DFT results

amorphous oxide with a metal composition of In:Ga:Zn = 5:1:6, O atom (bonded to 1 In and 3 Zn; 3.04 Å from the defect) at an O vacancy (charge 0; the missing O was bonded to 2 In and 2 Zn; nearest metals In at 1.6 Å, In at 1.9 Å, Zn at 2.3 Å, Zn at 2.7 Å and Zn at 2.9 Å)
functional: r²SCAN
remark: not checked against measurements; a learned potential made the glass; with the core hole its sign may differ
initial-state O 1s binding-energy shift (relative to its element's mean in the defect-free film): -0.11 eV
initial-state O 1s binding-energy shift (relative to the same atom without the defect): 0.14 eV